triclinic CsPH [No. 1] was studied in hybrid DFT (HSE06), where its calculated least direct gap equals 2.87 eV and its calculated band gap with spin-orbit coupling equals 2.70 eV.

triclinic C₇H₄N₃OTl [No. 2] was studied in hybrid DFT (HSE06), where its calculated least direct gap equals 2.95 eV, its calculated band gap with spin-orbit coupling equals 2.86 eV and its calculated least direct gap with spin-orbit coupling equals 2.91 eV.

Within hybrid DFT (HSE06), monoclinic C₈H₈N₆NiS₂ [No. 14] is found to have a calculated least direct gap of 4.19 eV.

trigonal AcPdIrO₆ [No. 163] was studied in hybrid DFT (HSE06), where its calculated least direct gap equals 1.68 eV.

tetragonal ZnInGaSe₄ [No. 82] was studied in hybrid DFT (HSE06), where its calculated least direct gap equals 2.18 eV, its calculated band gap with spin-orbit coupling equals 2.04 eV and its calculated least direct gap with spin-orbit coupling equals 2.04 eV.

Within hybrid DFT (HSE06), triclinic C₁₈H₁₂Cl₂N₂O₄ [No. 2] is found to have a calculated least direct gap of 1.82 eV and a calculated band gap with spin-orbit coupling of 1.71 eV.

orthorhombic RbLiThS₃ [No. 63] was studied in hybrid DFT (HSE06), where its calculated least direct gap equals 3.75 eV, its calculated band gap with spin-orbit coupling equals 3.75 eV and its calculated least direct gap with spin-orbit coupling equals 3.75 eV.

Within hybrid DFT (HSE06), orthorhombic Sr₂Sb₂S₅ [No. 46] is found to have a calculated least direct gap of 1.24 eV, a calculated band gap with spin-orbit coupling of 1.11 eV and a calculated least direct gap with spin-orbit coupling of 1.13 eV.

Within DFT (r2SCAN), orthorhombic Ba₄ZnIr₂O₁₀ [No. 36] is found to have a calculated least direct gap of 0.20 eV and a calculated band gap with spin-orbit coupling of 0.24 eV.

Within hybrid DFT (HSE06), monoclinic La₂YRhO₆ [No. 14] is found to have a calculated least direct gap of 3.73 eV and a calculated band gap with spin-orbit coupling of 3.61 eV.

Within hybrid DFT (HSE06), monoclinic SrPd₄As₆ [No. 15] is found to have a calculated least direct gap of 0.14 eV, a calculated band gap with spin-orbit coupling of 0.05 eV and a calculated least direct gap with spin-orbit coupling of 0.15 eV.

α-CsB₅O₈ was studied in DFT (r2SCAN), where its calculated least direct gap equals 6.69 eV.